Within r2SCAN, MoCoRh5Ga [Pmmm] is found to have a density of states N(E) averaged over approximately EF ± 0.4 eV of 0.750 states/eV per atom, a frequency of the highest optical mode at Γ in the computed cell of 251.9 cm-1 and an E_mix (ref. MoRh6Ga and MoCo6Ga, both P4/mmm) of 9.267 meV atom⁻¹.